When a surface Ir atom (bonded to 9 Ir, and to I of the adsorbate; 0.1 Å above the adsorbate-free surface's top heavy atom; one of 2 alike) beside intact adsorbed SiH2I2 on adsorbate-free Ir(111) (coverage = 0.98/nm2) is calculated with PBEsol ΔSCF on r²SCAN+rVV10 geometries (remark: its lab check passed, but had no case like this; at best metastable, as a reacted form is lower), the Ir 4f7/2 core-level binding energy (CLBE, Fermi-level reference, aligned to one measured peak) is 60.52 eV and the ΔE_B(Ir 4f7/2) relative to the substrate line is -0.29 eV.